First-principles data

According to DFT (LDA), Sr2CaTa3O9 (Cmmm) has a DOS near E$_F$ (about ±0.4 eV) of 0.217 states/eV per atom. At the DFT-PBEsol level, NaLiFe$_4$O$_6$ (#164) shows a DOS near E$_F$ (about ±0.4 eV) of 0.569 states/eV per atom, a near-E$_F$ spin polarization of -58.67 % and a largest single-site spin moment (m$_{max}$) of 3.805 Bohr magnetons.